DFT results

## tetragonal Rb$_{2}$CaH$_{4}$(001) grown on cubic Lu$_{2}$O$_{3}$(100)
r2SCAN+rVV10 results
work of separation (WoS): 1.21 J/m^2
shortest interatomic distance across the interface: 2.10 Å
dipole potential step across the interface: -0.257 eV

## cubic GeTe(110) grown on orthorhombic Ca$_{2}$SnO$_{4}$(010)
r2SCAN+rVV10 results
work of separation (WoS): 1.05 J/m^2
shortest interatomic distance across the interface: 1.97 Å
dipole potential step across the interface: 2.97 eV

## rutile RuO$_{2}$(100) grown on PbFCl-type LaSF(001), fit 2
r2SCAN+rVV10 results
remark: this method failed a lab check: work of separation
work of separation (WoS): 0.934 J/m^2

## trigonal CaCd$_{2}$Sb$_{2}$(0001) grown on tetragonal SnO$_{2}$(100)
r2SCAN+rVV10 results
work of separation (WoS): 0.665 J/m^2
shortest interatomic distance across the interface: 2.28 Å
dipole potential step across the interface: -1.45 eV

## Al-terminated Ti$_{2}$AlN(0001)–Cd(0001) interface
r2SCAN+rVV10 results
interfacial cleavage energy: 1.30 J/m^2
metal–substrate work of adhesion W$_{a}$ (not exceeding 2σ_metal): 0.919 J/m^2
contact angle: 0 °
interfacial distance: 2.58 Å

## Ruddlesden-Popper Ca$_{3}$Ti$_{2}$O$_{7}$(100) grown on tetragonal BiOF(001)
r2SCAN+rVV10 results
work of separation (WoS): 1.29 J/m^2
shortest interatomic distance across the interface: 2.24 Å
dipole potential step across the interface: -1.22 eV

## orthorhombic Na$_{2}$PtO$_{2}$(011) grown on hexagonal MoTe$_{2}$(0001)
r2SCAN+rVV10 results
work of separation (WoS): 0.430 J/m^2
shortest interatomic distance across the interface: 3.24 Å
dipole potential step across the interface: -1.89 eV

## cubic Pd$_{16}$S$_{7}$(110) grown on fcc Cu(100), fit 2
r2SCAN+rVV10 results
work of separation (WoS): 2.98 J/m^2
shortest interatomic distance across the interface: 2.45 Å
contact potential difference: 0.242 eV

## orthorhombic ScSi(010) grown on tetragonal ZnGeAs$_{2}$(110)
r2SCAN+rVV10 results
remark: this method failed a lab check: work of separation
work of separation (WoS): 1.55 J/m^2

## tetragonal Ni$_{2}$B(211) grown on hexagonal NbB$_{2}$(10$\bar{1}$1)
r2SCAN+rVV10 results
work of separation (WoS): 3.85 J/m^2
shortest interatomic distance across the interface: 1.84 Å
contact potential difference: 0.876 eV

## hexagonal LaCu$_{2}$(0001) grown on tetragonal Ni$_{3}$P(110)
r2SCAN+rVV10 results
work of separation (WoS): 2.71 J/m^2
shortest interatomic distance across the interface: 2.33 Å
contact potential difference: -0.551 eV

## monoclinic Ta$_{2}$O$_{5}$(100) grown on ferroelectric orthorhombic HfO$_{2}$(210)
r2SCAN+rVV10 results
work of separation (WoS): 2.05 J/m^2
shortest interatomic distance across the interface: 2.01 Å
dipole potential step across the interface: 0.643 eV

## cubic GaAs(110) grown on tetragonal InGaSb$_{2}$(100) [zincblende (110)]
r2SCAN+rVV10 results
work of separation (WoS): 0.565 J/m^2
shortest interatomic distance across the interface: 2.57 Å
dipole potential step across the interface: 0.441 eV

## 2L-VOF$_{3}$
r2SCAN+rVV10 results
reversible work of separation per unit interface area: 0.231 J/m^2
shear stiffness per unit area: 37.6 GPa/nm
spacing between the closest atomic planes of the two layers: 1.02 Å

## Ccce AuSn4(110) on Fm-3m PbTe(100), fit 2
r2SCAN+rVV10 results
remark: this method failed a lab check: work of separation
work of separation (WoS): 0.605 J/m^2

## Fm-3m Co2FeGa(111) on P63/mmc BN(0001)
r2SCAN+rVV10 results
remark: this method failed a lab check: work of separation
work of separation (WoS): 0.586 J/m^2